DFT results

Crystal & Case & Method & Remark & Quadrupole coupling C_Q of ¹⁷O [MHz] \\
\hline
amorphous InGaZnO4 quenched at 270 K/ps & O atom (bonded to 1 In and 2 Ga; 2.57 Å from the defect) at an O vacancy holding one H (charge +1; as H on metal; the missing O was bonded to 2 In and 1 Ga; nearest metals Ga at 1.9 Å, In at 2.3 Å, In at 2.6 Å, Zn at 2.8 Å and In at 3.1 Å) & HSE06 on r2SCAN geometries & such values missed their lab check; a learned potential made the glass & 5.56 \\